SevenNet-l3i5 (machine-learned potential) predicts that InScCu2O2Te2 (space group P4mm) has an average volume per atom of 19.3 Å^3/atom.
MS0 gives FrOsF6 (space group R-3m) an average volume per atom of 19.6 Å^3/atom.